DFT results

Calculations on Ca2PdAu (space group Fm-3m) with DFT (r2SCAN) yield a volume of 23 Å³/atom.
Calculations on Cs2LiSbBr6 (space group Fm-3m) with r2SCAN+rVV10 yield a mean Bader basin volume (Cs) of 38.8 Å³, a mean Bader basin volume (Li) of 3.9 Å³, a mean Bader basin volume (Sb) of 19.6 Å³ and a mean Bader basin volume (Br) of 38.4 Å³.